Simulation summary

[HSE06 hybrid DFT] Li3Cu2Al5Se4S6 in C222: calculated lowest direct bandgap = 3.44 eV, theoretical density = 3.22 g/cm^3, decomposition energy (negative if stable) = 23 meV per atom
[r2SCAN meta-GGA] ScPd2Sb in Fm-3m, (331) surface: E_vac − EF = 4.3 eV
[r2SCAN meta-GGA] HfRuIn in I4mm: theoretical density = 11.10 g/cm^3, decomposition energy (negative if stable) = 111 meV per atom, cohesive energy per atom = 5.49 eV/atom, D(EF) = 0.46 per eV per atom
[r2SCAN meta-GGA] Hg5Ta2Te2S2 in P-3m1, (0001) surface: surface energy γ = 0.1 J/m^2
[r2SCAN+U] YMo19O59 in P1 (remark: the magnetic order is undecided): net magnetic moment μ = 0.0 μB per atom
[r2SCAN meta-GGA] Nd2YTaN4 in C2/c (remark: 4f levels left out): calculated E_gap = 0.0 eV
[r2SCAN+U] Rb2CoAs2O7 in P-421m, neutral point defect V_{O}: net moment change per monovacancy (ΔM_vac) = 0.00 Bohr magnetons
[r2SCAN+rVV10] Sc2Te2Se in C2/c: net magnetic moment μ = 0.0 μB per atom
[r2SCAN meta-GGA] Zr6Sn3C4 in P63/mmc: bulk modulus B = 143 GPa
[r2SCAN+rVV10] PbSbTeSeI in R-3m: ΔEf = -0.4 eV/atom
[an optimally tuned hybrid (PBE-based, with a spin-orbit correction)] KCu2PaSe4 in C2/m: offset of the lowest direct gap above the band gap, calculated with the optimally tuned hybrid = 0.32 eV
[r2SCAN meta-GGA] Zr3PdBi7 in Pnma: ΔEf = -0.3 eV/atom
[DFT-LDA] V7Ru8Ga7 in Cmmm: theoretical density = 9.51 g/cm^3, decomposition energy (negative if stable) = 90 meV per atom, D(EF) = 0.49 per eV per atom
[r2SCAN meta-GGA] YPd5Tl in Cmmm: theoretical density = 11.30 g/cm^3, decomposition energy (negative if stable) = 20 meV per atom, cohesive energy per atom = 4.41 eV/atom, D(EF) = 0.25 per eV per atom
[HSE06 hybrid DFT] Cs2C2O4 in Pbam: calculated lowest direct bandgap = 4.96 eV, calculated E_gap with SO coupling = 4.86 eV
[HSE06 hybrid DFT] GeS in Pmmn: calculated E_gap = 1.1 eV [measured: GeS (B16, Pnma): band gap = 1.77 eV]
[r2SCAN+rVV10] CoGeSe in P21/c, (100)-oriented surface, ISPIN = 1: surface energy γ = 1.1 J/m^2
[r2SCAN meta-GGA] SnV16S24 in P-1: calculated E_gap = 0.1 eV
[r2SCAN+U] Co2O3 in R-3c: net magnetic moment μ = 0.0 μB per atom
[r2SCAN meta-GGA] Mn5Sc3Ti4O16 in P2: largest atom-resolved magnetic moment = 4.10 Bohr magnetons, volume magnetization μ0M = 0.43 T, ferromagnetic stabilization energy relative to the lowest competing magnetic order = -42 meV per magnetic atom
[r2SCAN meta-GGA] D019 WIr3: theoretical density = 21.86 g/cm^3, decomposition energy (negative if stable) = -65 meV per atom, cohesive energy per atom = 7.70 eV/atom, D(EF) = 0.50 per eV per atom
[r2SCAN meta-GGA] MgZr3C2N2 in R-3m, (01-18)-oriented surface: E_vac − EF = 3.6 eV
[r2SCAN meta-GGA] HgBe7Te8 in C2: atomic volume = 24 Å³ per atom
[r2SCAN+rVV10] MgIn3Te4 in Pm-3m: ΔEf = -0.5 eV/atom
[HSE06 hybrid DFT] Sr9Pb3Ir8O36 in R32: atomic volume = 16 Å³ per atom
[r2SCAN meta-GGA] KSr2Ir6Ge2Si2As2 in I4/mmm, (001)-oriented surface: surface energy γ = 0.3 J/m^2
[HSEsol] SrCu15ZnGa8Al7Te32 in P1: calculated E_gap = 1.5 eV
[r2SCAN meta-GGA] ScZr23N32 in Pm: decomposition energy (negative if stable) = 28 meV per atom
[r2SCAN meta-GGA] Sr2Nb2SiO7 in Pmc21: electronic part of the relative permittivity at the r²SCAN level = 5.61
[r2SCAN+rVV10] ordered Sn0.5Ge0.5P2N4 in Pc, (011)-oriented surface: surface energy γ = 1.2 J/m^2
[HSE06 hybrid DFT] K2Ca3Co8Ge8 in I4/mmm: calculated E_gap = 0.0 eV
[r2SCAN meta-GGA] SiO2 in P212121: ΔEf = -3.0 eV/atom [measured: SiO2 (phase not stated): formation enthalpy = -910.7 kJ/mol (298 K)]